First-principles data

Crystal	Case	Theory	Remark	E_mig (within the (0 0 1) plane) [eV]
SiC	diffusion of interstitial In, 4H, q=+1	HSE06 hybrid DFT	this method missed its lab check	3.33